When PbAtI (space group Cm) is calculated with BEEF-vdW, the mixing energy relative to PbAt2 and PbI2 in the P63mc structure is 0.175 meV/atom.